With DFT-HSE06, we obtain for the (0001) surface of Mg4Pt2Ag in R-3m (14.2 Å film) (remark: doubtful: it includes the strain energy of another functional's geometry) a surface energy γ of 0.93 J m⁻². With r2SCAN+D4, we obtain for SrAu$_2$AgZn$_2$(11$\bar{2}$0) surface in P$\bar{3}$m1 (4.5 Å thick layer) a surface energy γ of 1.00 J m⁻². Calculations on Hf$_3$S$_2$Se$_2$Te$_2$ in C2 with HSE06+D3 yield a cell length a of 6.522 Å, a length of lattice vector b of 11.29 Å, a c lattice constant of 6.616 Å, a density of 6.919 g cm⁻³, an avg. NN distance r$_{NN}$ of 2.628 Å and an angle between the a and c axes of the conventional cell of 93.37 deg. With DFT-r2SCAN, we obtain for a neutral copper vacancy defect (next to 10 Au and 2 Cu) in Au$_5$Cu$_3$ in Cmmm (32 atoms/cell) a density of states within about 0.4 eV of the Fermi energy of 0.278 states/eV per atom. Calculations on cadmium replacing gold in Sc$_3$NiAu$_2$ in P4/mmm (1-in-8 replacement) with DFT-r2SCAN yield a density of states within about 0.4 eV of the Fermi energy of 0.702 states/eV per atom. Calculations on antimony replacing silicon in tetragonal SiS$_2$ in I$\bar{4}$2d (1-in-8 replacement) with PBEsol+D3(BJ) (remark: doubtful: the moment doesn't fit the electron count, so bands are partly filled on this k-mesh) yield a net magnetic moment of the simulation cell (spin only) of 0.780 μB and a highest spin magnetic moment among all atomic sites of 0.088 μB. With r2SCAN+rVV10, we obtain for AgCuAl$_4$(11$\bar{2}$0) surface in P3m1 (8.5 Å thick layer) a surface energy γ of 1.29 J m⁻². With DFT-HSE06, we obtain for scandium replacing cobalt in PdCoO$_2$ delafossite (1-in-7 replacement) a substitutional energy of -4.70 eV. With DFT-r2SCAN, we obtain for a neutral boron interstitial in Mg$_3$BN$_3$ in P4/mmm (56 atoms/cell) a net magnetic moment of the simulation cell (spin only) of 1 μB and a highest spin magnetic moment among all atomic sites of 0.065 μB. With OFR2, we obtain for Te substituting for Mo in cubic perovskite BaMoO3 in Pm-3m (25% Te) (remark: doubtful: the cell's symmetry or starting geometry may have kept it from a lower structure) a density of states within about 0.4 eV of the Fermi energy of 0.357 states/eV per atom. Calculations on AuCu$_2$Sn$_3$(10$\bar{1}$0) surface in P$\bar{3}$m1 (10.9 Å thick layer) with DFT-r2SCAN yield a surface energy γ of 0.80 J m⁻². With DFT-r2SCAN, we obtain for neutral carbon on the nitrogen site (site 3 of 3) in Ti$_2$Nb$_2$CN$_3$ in P4mm (32-atom supercell, referenced to the pure elements) a defect formation enthalpy ΔH$_f$ of 0.82 eV.